Task: estimate the r2SCAN+rVV10 result for KVN2 [P4/nmm].
Answer: magnetic moment 0.00 μB per atom

Task: estimate the r2SCAN+rVV10 result for BaSrHg2O4 [P-3m1].
Answer: mean atomic volume 21.5 Å^3/atom

Task: estimate the r2SCAN meta-GGA result for ZnNH [Cc].
Answer: density ρ 4.28 g/cm³

Q: What does GGA-PBE give for perovskite ScVO3?
A: The magnetic moment is 0.40 μB per atom.

Task: estimate the GGA-PBE result for Cs2CuF4 [Cmce].
Answer: mean atomic volume 21.1 Å^3/atom

Q: What does r2SCAN meta-GGA give for NaLiCO3 [P-62m]?
A: The density ρ is 2.26 g/cm³, the formation energy ΔE_cp relative to the most competing phases is 13 meV/atom and the cohesive energy (E_coh) is 5.07 eV/atom.

Task: estimate the HSEsol result for Rb2TiTeS2 [Cmcm].
Answer: mean atomic volume 30.1 Å^3/atom

Task: estimate the the filling of voids (a learned potential's choice of filling) result for Ba4Fe4O11 [Cmmm] (element: F).
Answer: fluorine atoms accommodated per host formula unit 1